Calculated properties

| crystal | space group | system | functional | remark | conduction band minimum below the vacuum level [eV] | experiment |
|---|---|---|---|---|---|---|
| InYAl$_2$N$_4$ (11$\bar{2}$0) | No. 156 | 5.1 Å thick film | PBE0@PBE | - | 2.82 | - |
| ordered BiSbSe$_{0.5}$Te$_{2.5}$ | - | two-dimensional structure | PBE | doubtful | 4.43 | - |
| Bi3SbSe3Te3 | Cm | (010) surface, 4.2 Å film | PBEsol | - | 3.56 | - |
| ordered CdSe$_{0.5}$Te$_{0.5}$ (11$\bar{2}$0) | No. 156 | 8.9 Å thick film | LDA | - | 4.43 | - |
| wurtzite zinc selenide (11$\bar{2}$0) | - | 10.1 Å thick film | HSE06 | - | 3.48 | ZnSe (F-43m): electron affinity = 4.09 eV (300 K) |
| ordered Si$_{0.5}$Ge$_{0.5}$ (11$\bar{2}$0) | No. 164 | H-capped slab of thickness 5.9 Å | HSE06 | - | 2.87 | - |
| 2H-silicon carbide (10$\bar{1}$0) | - | H-capped slab of thickness 5.4 Å | RPBE | - | 1.51 | - |
| ordered In$_{0.2}$Ga$_{0.8}$P$_{0.6}$As$_{0.4}$ (11$\bar{2}$0) | No. 160 | 8.0 Å thick film | rev-vdW-DF2 | - | 3.99 | - |
| ordered Cd$_{0.5}$Mg$_{0.5}$S$_{0.5}$Se$_{0.5}$ (11$\bar{2}$0) | No. 156 | 6.3 Å thick film | PBE | - | 3.72 | - |
| rutile-type ZrO2 | P42/mnm | (100) surface, 9.7 Å film | r2SCAN | - | 3.42 | ZrO2 (phase not stated): electron affinity = 2.5 eV |
| Ga$_3$As$_2$Bi (100) | No. 119 | 4.2 Å thick film | LDA | - | 4.15 | - |
| HfZrSeO5 | - | sheet | HSEsol | doubtful | 3.91 | - |
| SnO2 | - | P substituting for O in a sheet, 4.17% P | PBEsol+D3(BJ) | doubtful | 6.80 | - |
| YAlO3 | R-3c | (11-20) surface, 5.3 Å film | PBEsol | - | 2.34 | - |
| rhombohedral BiAlO$_3$ (11$\bar{2}$0) | - | 10.8 Å thick film | PBEsol | - | 3.42 | - |
| Bi4Sb4Se3STe8 | - | sheet | PBE | doubtful | 3.24 | - |